Calculated properties

Ba4Ir2AuZn (space group P-6m2) / SevenNet-0 (machine-learned potential) (remark: without LO-TO splitting) / maximum zone-center phonon frequency (no LO-TO splitting): 149 1/cm